First-principles data

crystal, symmetry, method, DOS near EF (about ±0.2 eV) [states/eV per atom]
WMo4C5, #187, DFT-r2SCAN, 0.191